Compound & Space group & Method & Result \\
\hline
CoNi4Pt3 & C2/m & r2SCAN meta-GGA & site moments (Co) 2.08 μB \\
FrEuCl$_{3}$ & I4/mcm & r²SCAN+rVV10 & site moments (Eu) 6.85 μB \\
SrCa$_{2}$LaRu & P4/mmm & r2SCAN meta-GGA & site moments (Sr) 0.11 μB; site moments (Ru) 0.16 μB \\
K$_{2}$MoH$_{7}$ & C2/c & r2SCAN meta-GGA & site moments (Mo) 0.46 μB \\